H$_{2}$* → 2 H* on (CH$_{3}$)$_{3}$CN-precovered Mo(321) (3.0 (CH$_{3}$)$_{3}$CN/nm²), A = 1.67 nm² / optB88-vdW//rev-vdW-DF2 (remark: the same calculation in rev-vdW-DF2 missed its lab check on clean surfaces' barriers; the layer has a lower arrangement that the search missed; the layer rearranges into a higher form than its reference, and a lower one may exist; the search may have missed a lower arrangement of the layer; the clean surface's cell may differ in width) / ΔE$_{a}$,app (covered − clean), with gas-phase reference states: 0.22 eV
reaction Rh(acac)(cod)* → Rh(acac)* + cod* on Rh(111) precovered with 15.9 Zn per nm², 1.57 nm² cell, acac: acetylacetonate, cod: 1,5-cyclooctadiene / optB88-vdW//rev-vdW-DF2 (remark: the same calculation in rev-vdW-DF2 missed its lab check on clean surfaces' barriers; the clean surface's value is doubtful; only an estimate, as no saddle converged; it binds differently on the clean surface) / ΔE$_{a}$,app (covered − clean), with gas-phase reference states: 1.37 eV
the reaction H2O2* → OOH* + H* on Ir(111) precovered with 2.5 Me-amd per nm², 1.61 nm² cell, Me-amd: N,N'-dimethylacetamidinate / rev-vdW-DF2 (remark: this method missed its lab check on clean surfaces' barriers; it binds differently on the clean surface; the clean surface's cell may differ in width) / ΔE$_{a}$,app (covered − clean), with gas-phase reference states: -0.35 eV
the reaction SiHCl3* → SiCl3* + H* on Si-terminated C54-TiSi2(111) precovered with 3.7 N(CH3)2 per nm², 1.36 nm² cell / r2SCAN+rVV10//rev-vdW-DF2 (remark: the same calculation in rev-vdW-DF2 missed its lab check on clean surfaces' barriers; the barrier may be too high, as the path starts above the reactants' lowest state; the layer rearranges into a higher form than its reference, and a lower one may exist; DFT didn't follow the whole path; the clean surface's value is doubtful) / ΔE$_{a}$,app (covered − clean), with gas-phase reference states: 1.15 eV
reaction Ru(EtCp)(dmpd)* → Ru(cyclo[C(CHCH3)CHCHCHCH])(dmpd)* + H* on Ru(0001) precovered with 7.5 CO per nm², 1.59 nm² cell, dmpd: 2,4-dimethylpentadienyl / RPBE//rev-vdW-DF2 / ΔE$_{a}$,app (covered − clean), with gas-phase reference states: 1.40 eV
dissociation of adsorbed Si$_{2}$H$_{6}$ into adsorbed SiH$_{3}$SiH$_{2}$ and H on the O-covered, Si-terminated Mo$_{3}$Si(110) surface (17.0 O nm⁻²), A = 1.35 nm² / RPBE//rev-vdW-DF2 (remark: the layer has a lower arrangement that the search missed; the barrier may be too high, as the path starts above the reactants' lowest state; the surface itself rearranges; counts from the reactant's rearranged layer; the top may be too high, as its layer is in a higher form than the reactant's; the search may have missed a lower arrangement of the layer; may include a further rebuilding of the surface; it binds differently on the clean surface) / ΔE$_{a}$,app (covered − clean), with gas-phase reference states: 5.33 eV
Si$_{3}$H$_{8}$* → SiH$_{3}$SiH$_{2}$SiH$_{2}$* + H* on a RuSi(110) slab (CsCl type, Ru/Si-terminated) with a preadsorbed Cl coverage of 7.2 nm⁻², A = 0.97 nm² / r2SCAN+rVV10//rev-vdW-DF2 (remark: the same calculation in rev-vdW-DF2 missed its lab check on clean surfaces' barriers; the barrier may be too high, as the path starts above the reactants' lowest state; the saddle has no imaginary mode on a rigid slab; the surface itself rearranges; the layer rearranges into a higher form than its reference, and a lower one may exist; the clean surface was searched harder than the layer; the saddle is mainly another motion than the bond's breaking) / ΔE$_{a}$,app (covered − clean), with gas-phase reference states: 2.40 eV
the reaction AlH(CH3)2* → AlH(CH3)* + CH3* on Al-terminated Al3Ti(110) precovered with 3.6 N(CH3)2 per nm², 1.4 nm² cell / r2SCAN+rVV10//rev-vdW-DF2 (remark: the same calculation in rev-vdW-DF2 missed its lab check on clean surfaces' barriers; the saddle has no imaginary mode on a rigid slab; the layer rearranges into a higher form than its reference, and a lower one may exist; it binds differently on the clean surface; the clean surface's value is doubtful; the top lies below the separated reactants or products) / ΔE$_{a}$,app (covered − clean), with gas-phase reference states: 0.41 eV
the reaction Sc(acac)3* → Sc(CH3C(O)CHC(CH2)O)(acac)2* + H* on Al/Sc-terminated Al3Sc(111) precovered with 4.9 CH3 per nm², 2.03 nm² cell, acac: acetylacetonate / optB88-vdW//rev-vdW-DF2 (remark: the same calculation in rev-vdW-DF2 missed its lab check on clean surfaces' barriers; it binds differently on the clean surface) / ΔE$_{a}$,app (covered − clean), with gas-phase reference states: 1.75 eV
the reaction NbCl5* + Si* → NbCl4* + SiCl* on Si-terminated NbSi2(10-12) precovered with 13.7 Si per nm², 1.53 nm² cell / optB88-vdW//rev-vdW-DF2 (remark: the same calculation in rev-vdW-DF2 missed its lab check on clean surfaces' barriers; the layer has a lower arrangement that the search missed; the clean surface was searched harder than the layer) / ΔE$_{a}$,app (covered − clean), with gas-phase reference states: 0.51 eV
the reaction TaCl5* → TaCl4* + Cl* on Si-terminated TaSi2(10-12) precovered with 13.8 H per nm², 1.53 nm² cell / RPBE//rev-vdW-DF2 (remark: the surface itself rearranges; it binds differently on the clean surface) / ΔE$_{a}$,app (covered − clean), with gas-phase reference states: 1.09 eV
splitting of surface-bound SiHCl$_{3}$ into adsorbed SiHCl$_{2}$ and one chlorine adatom on the silicon-terminated (112) face of tetragonal MoSi$_{2}$ precovered with 12.1 oxygen atoms per square nanometer, A = 1.24 nm² / optB88-vdW//rev-vdW-DF2 (remark: the same calculation in rev-vdW-DF2 missed its lab check on clean surfaces' barriers; the layer has a lower arrangement that the search missed; the surface itself rearranges; may include a further rebuilding of the surface; the barrier may be too low, as DFT didn't follow the whole path; it binds differently on the clean surface) / ΔE$_{a}$,app (covered − clean), with gas-phase reference states: 0.42 eV
dissociation of adsorbed SiH$_{3}$CH$_{3}$ into adsorbed SiH$_{2}$CH$_{3}$ and H on the Cl-covered, Si-terminated CoSi$_{2}$(111) surface (9.9 Cl nm⁻²), A = 1.12 nm² / rev-vdW-DF2 (remark: this method missed its lab check on clean surfaces' barriers; the layer has a lower arrangement that the search missed; the surface itself rearranges; the layer rearranges into a higher form than its reference, and a lower one may exist; may include a further rebuilding of the surface; it binds differently on the clean surface) / ΔE$_{a}$,app (covered − clean), with gas-phase reference states: 1.95 eV